Calculated properties

We ran r2SCAN+rVV10 on a (100)-oriented Re$_{3}$Ir surface (space group I4/mmm) (d$_{slab}$ = 5.8 Å) and found that its workfunction is 5.09 eV.